Computed values

Q: What does ωB97X-D3(BJ) give for gaseous Ti(NMe2)(OH)3⁻ (doublet, anion of: (dimethylamido)trihydroxotitanium)?
A: The Ti–N separation is 1.982 Å, the shortest centre–ligand Ti–O bond distance is 1.923 Å, the longest centre–ligand distance r_max(Ti–O) is 1.951 Å, the smallest angle between Ti–N and Ti–O bonds at the same Ti atom is 101 deg, the largest N–Ti–O bond angle is 110 deg and the narrowest O–Ti–O angle is 110 deg.

Task: estimate the ωB97M-V//ωB97X-D3(BJ) result for the gas-phase dissociation SeMeBr⁺ → SeBr + CH3⁺ (remark: not checked against measurements).
Answer: fragmentation energy at 0 K 3.65 eV

Q: What does harmonic transition-state theory on r2SCAN+rVV10//rev-vdW-DF2 give for the reaction chain-C6* → 2 CCC* on Si-terminated NiSi2(111) (chain-C6: a chain of bare carbon atoms) (remark: the same calculation in rev-vdW-DF2 missed its lab check on barriers; the surface itself rearranges; a much lower path may exist)?
A: The log10 k_fwd (s⁻¹) at 200 °C is -8.1, the log10 k_fwd (s⁻¹) at 300 °C is -4.0 and the log10 k_fwd (s⁻¹) at 400 °C is -1.2.

Q: What does B2GP-PLYP-D3(BJ)//ωB97X-D3(BJ) give for the gas-phase dissociative ionization e⁻ + Si(CH2SiMe3)Cl3 → Si(CH2SiMe3)Cl2 + Cl⁺ + 2 e⁻ (remark: not checked against measurements)?
A: The thermodynamic energy threshold E_thr at 0 K is 17.59 eV.

Task: estimate the rev-vdW-DF2//r2SCAN+rVV10 result for the etch step (*O)3Si(OSi(CH3)3) + HCl(g) → (*O)2SiCl(OSi(CH3)3) + *OH (HCl breaking the Si-O back bond) on a-SiO2 with 2.1 OSiMe3/nm² and 2.1 OH/nm² (Si site with initial Si-O bond lengths of 1.59, 1.61, 1.65 and 1.65 Å, cleavage of the 1.65 Å bond, 1.45 nm² surface cell) (remark: not checked against measurements; one patch of a glass that a learned potential made; one site of one small amorphous model).
Answer: reactant adsorption energy (negative if bound) -0.36 eV and energy of the product state with respect to the non-interacting reactants -0.92 eV

Task: estimate the r2SCAN+rVV10//PBE0-D3(BJ) result for the gas-phase reaction C2H6 → C2H5 + H (remark: not checked against measurements).
Answer: ΔH_298K of reaction 399.4 kJ mol⁻¹

Q: What does HSE06 on r2SCAN geometries give for an O atom (neighbours Ga at 1.82 Å (which has 3 O), Ga at 1.92 Å (4 O), In at 2.11 Å (6 O); 3.21 Å from the defect) at an O vacancy (charge +1; the missing O was bonded to 3 Ga; nearest metals Ga at 2.0 Å, Ga at 2.1 Å, Ga at 2.4 Å, Ga at 2.8 Å and Ga at 3.3 Å) in amorphous In-Ga oxide (In:Ga = 1:2) (remark: a learned potential made the glass; this form is never the stable one in HSE06)?
A: The l = 0 component of the spin population in the atom's PAW augmentation sphere is 0.004 electrons and the α minus β p-electron population in the atom's PAW sphere is 0.039 electrons.

Task: estimate the r2SCAN meta-GGA result for monoclinic (P21/c) Hf0.5Zr0.5O2 with Sb on 6.25% of the cation sites and compensating vacancies on 1.56% of the O sites (stress-free, one quasi-random Hf15Zr15Sb2O63 cell) (remark: not checked against measurements).
Answer: shortest edge length of the pseudo-cubic unit cell 5.144 Å, pseudocubic lattice parameter b_pc, with a_pc ≤ b_pc ≤ c_pc 5.230 Å and largest of the three pseudocubic cell lengths 5.323 Å

Task: estimate the DFT (PBEsol) result for a single Rh adatom on the Mo(100) surface (remark: the same calculation in r2SCAN+rVV10 missed its lab check on metal adatoms).
Answer: energy change on adsorbing an isolated atom on the surface (negative if bound) -7.057 eV

Task: estimate the harmonic transition-state theory on r2SCAN+rVV10//rev-vdW-DF2 result for the reaction Al(N(CH3)2)3* + IrF6* → Al(N(CH3)2)3F* + IrF5* on Al/Ir-terminated IrAl(110) (remark: the same calculation in rev-vdW-DF2 missed its lab check on barriers; only an estimate, as no saddle converged).
Answer: 300 °C reverse rate constant per site at unit coverages, log10(k/s⁻¹) -7.5

Q: What does HSE06 hybrid DFT give for Cu on Ti's site in rutile TiO2 (P42/mnm) (charge +2, spin 5/2, about C1 symmetry, nucleus: O with 3 Ti at 1.91 to 2.00 Å, 3.51 Å from the atom with the most spin, mean of 2 alike) (remark: a lower, rearranged state exists)?
A: The Fermi contact hyperfine coupling a_iso of ¹⁷O is -1.32 MHz, the ¹⁷O anisotropic hfi parameter (A∥ − a)/2 is -0.99 MHz, the ¹⁷O C_Q is 1.86 MHz, the electric field gradient asymmetry parameter is 0.84, the ∫(ρ↑ − ρ↓) dV over the atom's Voronoi cell is 0.028 electrons and the local s-channel spin population (PAW-sphere projection) is 0.001 electrons.

Q: What does r2SCAN+rVV10 give for H2 on an amorphous HfO2 film surface with [OH] = 6.7 nm⁻² (0.84 intact molecules per nm²) (remark: one small patch, and a learned potential made the glass)?
A: The adsorbate net charge from Bader analysis is 0.00 e and the ΔE_vac on adsorption is -0.03 eV.

Task: estimate the HSE06 hybrid DFT result for the Mg_Si–v_C pair in 4H-carborundum (at the h site of C and the k site of Si, spin moment 0 μB in charge state 0 and 1 μB in charge state -1) (remark: such energies were too low in their lab check).
Answer: vertical photoluminescence energy for electron capture at charge 0 0.45 eV, vertical excitation energy from the defect level to the CBM, initial charge state -1 1.36 eV, vertical emission energy for recombination of a valence band hole with the defect in charge state -1 1.78 eV and vertical absorption energy for exciting a valence band electron to the defect at charge 0 2.69 eV

Task: estimate the transition-state theory on optB88-vdW//r2SCAN+rVV10 result for tetrakis(dimethylamido)hafnium adsorbed on a full inhibitor layer of ethanol (bound by EtOH → C2H5O* + ½ H2; 6.7 per nm²) on W (110), bare (1.48 nm² slab cell, gas phase at 10 Pa) (remark: not checked against measurements; with estimated vibrations).
Answer: log10 of the equilibrium fractional coverage by the intact molecule at 250 °C, ignoring reactions -7.2

Task: estimate the PBE0-D3(BJ)//ωB97X-D3(BJ) result for the gas-phase dissociative electron attachment e⁻ + SiH2(py) → SiH(py) + H⁻ (py: pyridine) (remark: not checked against measurements).
Answer: thermodynamic energy threshold E_thr at 0 K 2.28 eV

Q: What does transition-state theory on RPBE with PBEsol's prefactor give for a single Ir adatom at a B step (with a triangular microfacet), with Mn in every second site of its edge, of Ir(111) (remark: the same calculation in r2SCAN+rVV10 missed its lab check on barriers; the adatom is metastable, as it's lower once it enters or rearranges the surface; the added element's arrangement is assumed; the prefactor is assumed, and may be tenfold off)?
A: The push-out rate per path for descending the step at 25 °C is 8e+07 s⁻¹, the push-out rate per path for descending the step at 100 °C is 6.4e+08 s⁻¹, the push-out rate per path for descending the step at 250 °C is 6.9e+09 s⁻¹ and the push-out rate per path for descending the step at 400 °C is 2.6e+10 s⁻¹.

Q: What does transition-state theory on rev-vdW-DF2//r2SCAN+rVV10 give for the etch step *AlF + *NH + HCl(g) → *AlF-Cl + *NH-H (HCl splitting its H-Cl bond over AlF and NH) on F/H-terminated AlN(10-10) (one F per surface Al, one H per surface N) (0.93 nm² supercell) (remark: not checked against measurements)?
A: The log10 of the reaction rate per free site in s⁻¹ from the gas phase at 1 Torr and 25 °C is -28.8, the log10 of the reaction rate per free site in s⁻¹ from the gas phase at 1 Torr and 250 °C is -15.6, the log10 of the reaction rate per free site in s⁻¹ from the gas phase at 1 Torr and 600 °C is -8.5, the log10(k/s⁻¹) for barrier crossing from the adsorbed state at 25 °C is -25.2, the log10(k/s⁻¹) for barrier crossing from the adsorbed state at 250 °C is -9.7 and the log10(k/s⁻¹) for barrier crossing from the adsorbed state at 600 °C is -1.5.

Q: What does PBEsol on r2SCAN geometries give for an extra Mo atom in amorphous Si2N2O (charge +2, Fermi level at mid-gap, mean over cells' lowest sites) (remark: not checked against measurements; a learned potential made the glass; the guest binds to a flaw of the glass in some cells; this method may prefer other sites)?
A: The solution energy with bulk molybdenum as the reference state is 4.62 eV and the E_sol vs. isolated Mo atom is -2.50 eV.

Q: What does PBE0-D3(BJ)//ωB97X-D3(BJ) give for the gas-phase EI fragmentation SnF2(NH2) + e⁻ → [SnF(NH2)]⁺ + F + 2e⁻ (remark: not checked against measurements)?
A: The thermodynamic energy threshold E_thr at 0 K is 11.91 eV.

Task: estimate the r2SCAN meta-GGA result for Mg on Si's site next to Si on N's site in β-Si3N4 (P63/m) (charge -2, C1 but nearly Cs symmetry, local vibrational mode: the 2nd highest of 4 found about its light atoms, mostly of atoms other than the defect's Mg) (remark: further local modes may be missing).
Answer: harmonic wavenumber ν̃ 1198 cm-1

Task: estimate the r2SCAN-D4//ωB97X-D3(BJ) result for an intermediate complex in the gas-phase insertion reaction of MoOCl3 with SiH2 forming MoO(SiH2Cl)Cl2 (doublet, with both the old and the new bonds) (remark: not checked against measurements).
Answer: H(298 K) − ΣH(free reactants, 298 K) -231.0 kJ mol⁻¹

Task: estimate the HSE06 on r2SCAN geometries result for an O atom (bonded to 3 In; 2.94 Å from the defect) at an O vacancy (charge +2; the missing O was bonded to 3 In; nearest metals In at 2.3 Å, In at 2.5 Å, In at 3.0 Å, In at 3.2 Å and In at 3.5 Å) in amorphous In-Ga-Zn-O (In:Ga:Zn = 10:1:1) (remark: such values missed their lab check; a learned potential made the glass).
Answer: C_Q(¹⁷O) 5.47 MHz

Task: estimate the optB88-vdW//rev-vdW-DF2 result for CH3OH(ads) → CH3O(ads) + H(ads) on Si-terminated Mo5Si3(110) (remark: the same calculation in rev-vdW-DF2 missed its lab check).
Answer: reaction barrier measured from the adsorbed reactant 0.42 eV and transition-state energy referenced to the vapour-phase reactant -0.25 eV

Q: What does LAK on r2SCAN geometries give for an O atom (bonded to 2 Ga and 1 Zn at 1.83 to 2.06 Å) in amorphous InGaZnO4 with a low mass density of 5.24 g cm⁻³ (defect-free quenched configuration #4) (remark: such values missed their lab check; a learned potential made the glass)?
A: The C_Q(¹⁷O) is 4.14 MHz.